Simulation summary

| Compound | Symmetry | Functional | Remark | Energy of mixing from InGaN2 and ScGaN2 in the Cm structure [meV/atom] |
|---|---|---|---|---|
| ordered Sc0.125In0.375Ga0.5N | #1 | SCAN | doubtful: it includes the strain energy of another functional's geometry | 2.944 |